Computed values

We ran HSE06 on a (110) slab of K2HfF6 (space group Fm-3m) (2 F termination above K2HfF2, from the bulk band edges) and found that its conduction band minimum below the vacuum level is 1.1 eV.